1. CsPd2P4 (I4/mmm), (110) surface plane: DFT-r2SCAN work function Φ 3.15 eV